Computed values

Within r²SCAN+rVV10, the etch step (*O)2SiF2 + F(g) → (*O)SiF3 + *O• (F• breaking the Si-O back bond, from the Si side) on amorphous SiO2 with 4.1 F per nm² (at a site where one Si atom starts bonded to F at 1.56, F at 1.58, O at 1.60, O at 1.61 Å, 1.45 nm² cell) (remark: this method missed its lab check on barriers; one patch of a glass that a learned potential made; one site of one small amorphous model; semilocal DFT tends to lower or remove radicals' barriers; the saddle covers only a later part of the step; the surface is metastable, as it has a lower form) is found to have a ΔE‡ relative to the initial state of 0.07 eV, a transition-state energy relative to the separated reactants of -0.44 eV and an effective barrier, defined as the largest rise from any state to a later state of 0.07 eV.